Computed values

| Crystal | Space group | Case | Functional | Remark | Top optical phonon [cm⁻¹] |
|---|---|---|---|---|---|
| ordered Zr2In0.5Al0.5 | P-6m2, #187 | - | HSE12 | without LO-TO splitting | 283 |
| AlGeS2 | R-3m, #166 | - | PET-OMAD-S (machine-learned potential) | without LO-TO splitting | 440 |
| ZrNi2Si2 | I4/mmm | -1.2% biaxial strain in the (001) plane | r2SCAN | without LO-TO splitting | 497 |
| RhFeBaP2 | I-4m2, #119 | - | PBEsol | without LO-TO splitting | 405 |
| Ca2GeO4 | Fddd | - | PBEsol | without LO-TO splitting | 738 |
| Li2PbSSe2 | Cmc21 | - | PBE0-1/3 | without LO-TO splitting | 343 |
| Bi4Sr4Rb3K | I4mm, #107 | +3.6% equibiaxial strain in (001), other strain components zero | PBEsol | without LO-TO splitting | 134 |
| Au2Cs3I | Immm, #71 | - | PET-OMat-S (machine-learned potential) | without LO-TO splitting | 70 |
| NbTiCN | P4/mmm, #123 | cell parameters taken from ZrNbCN | LDA | without LO-TO splitting | 515 |
| KNaLiVS4 | I-4 | on the lattice of KNaLiVSe4 | PBEsol | without LO-TO splitting | 450 |
| Cs2PtS2 | Immm | - | WC | without LO-TO splitting | 346 |
| SnSiGe2 | Pm | +2% uniaxial strain along [010] | r2SCAN | without LO-TO splitting | 381 |
| Zn3Se2Te | I-4m2, #119 | - | vdW-DF-C09 | without LO-TO splitting | 222 |
| L12 PbPt3 | - | - | PBEsol | without LO-TO splitting | 157 |
| SnCdCu2Se3Te | Cm, #8 | -1.5% equibiaxial strain in (010), other strain components zero | PET-OMAD-S+D3(BJ) (machine-learned potential) | without LO-TO splitting | 241 |
| BaCaS2 | R-3m | +0.8% biaxial strain in the (0001) plane | r2SCAN | without LO-TO splitting | 246 |
| TaRbSCl4 | C2, #5 | - | HSE06+D3 | without LO-TO splitting | 520 |
| W3V2N5 | P-6m2, #187 | - | PBEsol | without LO-TO splitting | 617 |
| SnCu5 | C2/m, #12 | cell parameters taken from Pt5Sn | r2SCAN | without LO-TO splitting | 136 |
| AgLi2SbS4 | I-42m, #121 | cell parameters taken from Li2AgAsS4 | PBEsol | without LO-TO splitting | 456 |
| B5PAs2Sb2 | Imm2, #44 | - | HSE12s | without LO-TO splitting | 743 |
| V3In | Pm-3n | at 6 GPa | HSE06 | without LO-TO splitting | 265 |
| ZrNbSi2 | P21/m | - | PBEsol | without LO-TO splitting | 433 |
| WGe2 | P6222, #180 | - | HSE06 | without LO-TO splitting | 261 |
| CoNbTi4 | P4/mmm, #123 | [001]–[100] shear strain: +2.25% | PBEsol | without LO-TO splitting | 303 |
| Mo2InCsO8 | P-3m1, #164 | - | PBEsol | without LO-TO splitting | 967 |
| Ga2Na2S3Se | C2, #5 | - | PET-OMAD-S (machine-learned potential) | without LO-TO splitting | 360 |
| InAl4As2Sb3 | Cm | -2% uniaxial strain along [010] | HSE06 | without LO-TO splitting | 352 |
| ZnCuRu2 | P4mm, #99 | - | HSE06 | without LO-TO splitting | 292 |
| Ca4Po3Te | Pm-3m, #221 | +3.6% equibiaxial strain in (001), other strain components zero | r2SCAN | without LO-TO splitting | 157 |
| CaAlNO | Pmc21 | - | MACE-MPA-0 (machine-learned potential) | without LO-TO splitting | 676 |
| Ti2HfS6 | P-31m, #162 | -1.5% equibiaxial strain in (0001), other strain components zero | PET-MAD-S 1.6+D3(BJ) (machine-learned potential) | without LO-TO splitting | 388 |